Simulation summary

According to DFT-PBE, GeO<sub>2</sub> (1 1 0) (space group C222<sub>1</sub>, orthorhombic) (4.4 Å thick) (remark: doubtful: it includes the strain energy of another functional's geometry) has a surface energy γ of 0.35 J/m^2.